Calculated properties

Crystal	Symmetry	Functional	Lowest optical-branch frequency at the BZ center (negative for an imaginary mode) [cm-1]
orthorhombic MoPt<sub>2</sub>	Immm	PET-OMAD-S (machine-learned potential)	106.7